[rev-vdW-DF2] Hf(MeCp)2 adsorbed on Hf/N-terminated HfN(100) (remark: this method missed its lab check): formation energy relative to Hf(s), CH4(g) and H2(g) = 9.96 eV
[rev-vdW-DF2] NH2NH adsorbed on Ir(211) already carrying 1.8 CH2CHCH2 adsorbates per square nanometre, slab area 1.09 × 10⁻¹⁴ cm² per cell (remark: this method missed its lab check on clean surfaces): E_f (vs. NH3(g), H2(g)) = 0.35 eV, change in adsorption energy relative to the clean surface (positive = weaker binding) = 0.30 eV
[rev-vdW-DF2] OOH adsorbed on Rh(111) already carrying 3.0 PF3 adsorbates per square nanometre, slab area 1.01 × 10⁻¹⁴ cm² per cell (remark: this method missed its lab check on clean surfaces; an adsorbed state may be short-lived): E_f (vs. H2O(g), H2(g)) = 3.04 eV
[r²SCAN] oxygen vacancy near the a-Y2O3/a-SiO2 interface, 1.7 Å into a-Y2O3 from interface 1, 4 Y neighbors, EF = E_VBM(a-Y2O3), O2 molecule reference (remark: one site in one model; not checked against measurements): E_f (q = +1) = 3.35 eV, E_f (q = 0) = 6.63 eV
[HISS] oxygen vacancy near the a-ZrO2/a-Al2O3 interface, 0.1 Å from interface 1 in a-Al2O3, coordinated by 2 Al and 1 Zr, EF at the a-ZrO2 VBM, chemical potential referenced to O2 molecules (remark: one site in one model; includes a wider rearrangement of the stack; not converged with the cell's size; a lower structure may be missing; not checked against measurements): E_f (q = +2) = -2.55 eV
[r²SCAN] interstitial O near the interface of amorphous HfO2 on amorphous InGaZnO4, 3.2 Å into the amorphous HfO2 from interface 2, bonded to 1 Hf + 1 O at charge +2, bonded to 1 Ga + 2 In + 1 Zn at charge -2, Fermi level at the VBM of amorphous InGaZnO4, against O2 molecules (remark: one site in one model; the defect moves or rebonds away from this site; not converged with the cell's size; its depth differs with its charge; not checked against measurements): E_f (q = -2) = 2.22 eV
[HISS] an O vacancy near the interface of Al2O3 on As-terminated In0.5Ga0.5As(001), 3.6 Å into the amorphous Al2O3 from interface 2, the lower As-terminated (001) face of In0.5Ga0.5As against Al2O3, at a site bonded to 3 Al, Fermi level at the VBM of In0.5Ga0.5As, against O2 molecules (remark: one site in one model; includes a wider rearrangement of the stack; not checked against measurements): E_f (q = +1) = 6.57 eV
[optB88-vdW//rev-vdW-DF2] CHOH adsorbed on the (10-15) surface of ruthenium precovered with 1.2 dmpd per nm², 1.69 nm² cell, dmpd: 2,4-dimethylpentadienyl (remark: the same calculation in rev-vdW-DF2 missed its lab check on clean surfaces): formation energy (gas-phase references: CH4, H2O, H2) = 0.77 eV
[rev-vdW-DF2] cyclo[C(CH2)CHCCHCH] ring on Al-terminated D0₂₃-structured ZrAl3(110) (remark: this method missed its lab check): E_f (vs. CH4(g), H2(g)) = 6.41 eV
[rev-vdW-DF2] SiH2CH3 adsorbed on Si-terminated PtSi(011) (axes b < a < c) precovered with 4.4 PF3 per nm², slab area 1.58 × 10⁻¹⁴ cm² per cell (remark: this method missed its lab check on clean surfaces; the layer rearranges into a lower form than its reference; the search may have missed a lower arrangement of the layer): formation energy (gas-phase references: CH4, SiH4, H2) = 0.12 eV, change in adsorption energy relative to the clean surface (positive = weaker binding) = 0.90 eV
[rev-vdW-DF2] CN adsorbed on Si-terminated IrSi(011) (axes b < a < c) carrying 15.3 preadsorbed Si per nm², slab area 1.57 × 10⁻¹⁴ cm² per cell (remark: this method missed its lab check on clean surfaces; the layer is metastable): formation energy (gas-phase references: CH4, NH3, H2) = 2.19 eV, change in adsorption energy relative to the clean surface (positive = weaker binding) = -0.17 eV
[optB88-vdW//rev-vdW-DF2] CCCC(CF3)O adsorbed on Al/Cu-terminated θ-CuAl2(101) (remark: the same calculation in rev-vdW-DF2 missed its lab check; the surface itself rearranges): formation energy relative to CH4(g), H2O(g), HF(g) and H2(g) = 8.55 eV
[rev-vdW-DF2] CH2CH2OH adsorbed on Mo(110) precovered with 10.7 O per nm², 1.12 nm² cell (remark: this method missed its lab check on clean surfaces; the layer rearranges into a lower form than its reference; the layer has a lower arrangement that the search missed): formation energy (gas-phase references: CH4, H2O, H2) = 1.02 eV, change in adsorption energy relative to the clean surface (positive = weaker binding) = 0.12 eV
[HSE06 (relaxed in HSE06)] F on O's site in amorphous Ga-Zn oxide (Ga:Zn = 2:1), mean over sites, Fermi level at the conduction band minimum, against ½F2 and ½O2 (remark: a learned potential made the glass; not checked against measurements): E_f (q = +1) = -0.04 eV, E_f (q = -1) = 0.44 eV
[optB88-vdW//rev-vdW-DF2] H* on I-precovered (5.1 nm⁻²) Ru/Si-terminated CsCl-type RuSi(110), slab area 0.97 × 10⁻¹⁴ cm² per cell (remark: the same calculation in rev-vdW-DF2 missed its lab check on clean surfaces; the layer rearranges into a higher form than its reference, and a lower one may exist): reaction energy of formation from gaseous H2 = 0.05 eV, change in adsorption energy relative to the clean surface (positive = weaker binding) = 0.24 eV
[rev-vdW-DF2] AlH(CH2CHCH2) on Al-terminated NiAl(100) (remark: this method missed its lab check; some starts fell apart, so it may be short-lived): formation energy relative to Al(s), CH4(g) and H2(g) = 1.28 eV
[HISS] interstitial H near the interface of ZrO2/SiO2 on Si(001), 1.0 Å into the amorphous ZrO2 from interface 3, the second interface of SiO2 with ZrO2, bonded to 1 O at charge +1, bonded to 2 Zr at charge -1, Fermi level at the VBM of Si, against H2 molecules (remark: one site in one model; the H stays a proton, with its electrons on the stack's own atoms; not checked against measurements): E_f (q = 0) = 1.70 eV
[rev-vdW-DF2] Cp adsorbed on Ni-terminated δ-Ni2Si(100) (axes b < a < c) precovered with 15.3 Si per nm², slab area 1.05 × 10⁻¹⁴ cm² per cell (remark: this method missed its lab check on clean surfaces): E_f (vs. CH4(g), H2(g)) = 5.22 eV, change in adsorption energy relative to the clean surface (positive = weaker binding) = 0.73 eV
[r²SCAN] Ga on Hf's site near the interface of amorphous HfO2 on amorphous InGaZn4O7, 6.0 Å into the amorphous HfO2 from interface 2, at a site bonded to 6 O, Fermi level at the VBM of amorphous InGaZn4O7, against α-Ga and hcp Hf (remark: one site in one model; a charge may be bound only by the small cell; not checked against measurements): E_f (q = 0) = 7.06 eV
[HISS] V_Si near the polar-face nitrided SiO2–4H-SiC interface, 6.4 Å into the 4H-SiC from interface 2, the C face, (000-1), of 4H-SiC against nitrided SiO2, at a site bonded to 4 C, Fermi level at the VBM of 4H-SiC, against Si (remark: one site in one model; the defect moves or rebonds away from this site; not checked against measurements): E_f (q = +2) = 4.25 eV, E_f (q = +1) = 5.76 eV, E_f (q = 0) = 8.06 eV
[r²SCAN+rVV10//rev-vdW-DF2] atomically adsorbed hydrogen on Cl-covered Al3Ti(110) (Al-terminated, initial Cl coverage 10.0 per nm²), slab area 1.4 × 10⁻¹⁴ cm² per cell (remark: the same calculation in rev-vdW-DF2 missed its lab check on clean surfaces; the surface itself rearranges; an adsorbed state may be short-lived; the layer has a lower arrangement that the search missed; may include a further rebuilding of the surface): reaction energy of formation from gaseous H2 = -0.52 eV, change in adsorption energy relative to the clean surface (positive = weaker binding) = -0.33 eV
[HISS] O vacancy near an interface of the HfO2/SiO2/Si(001) stack, 1.7 Å into the amorphous SiO2 from interface 3, the second interface of SiO2 with HfO2, at a site bonded to 2 Si, Fermi level at the VBM of Si, against O2 molecules (remark: one site in one model; not converged with the cell's size; not checked against measurements): E_f (q = +2) = 5.83 eV
[HISS] indium on the silicon site near the interface of a-SiO2 on a-InGaZnO4, 1.4 Å into the amorphous SiO2 from interface 1, at a site bonded to 4 O, Fermi level at the VBM of amorphous InGaZnO4, against tetragonal In and Si (remark: one site in one model; a hybrid's energy for a metal is a doubtful reference; not checked against measurements): E_f (q = +1) = 7.25 eV, E_f (q = 0) = 7.97 eV, E_f (q = -1) = 8.96 eV
[optB88-vdW//rev-vdW-DF2] atomic H adsorbed on Si-terminated tetragonal WSi2(112) precovered with 7.2 N per nm², 1.24 nm² cell (remark: the same calculation in rev-vdW-DF2 missed its lab check on clean surfaces; the surface itself rearranges): reaction energy of formation from gaseous H2 = -0.60 eV, change in adsorption energy relative to the clean surface (positive = weaker binding) = -0.02 eV